{"compound": "the gas-phase dissociative ionization e⁻ + MeSO3H → CH2SO2OH + H⁺ + 2 e⁻", "system": "parent molecule: methanesulfonic acid", "method": "B2GP-PLYP-D3(BJ)//ωB97X-D3(BJ)", "remark": "not checked against measurements", "thermochemical threshold energy at 0 K [eV]": 17.95}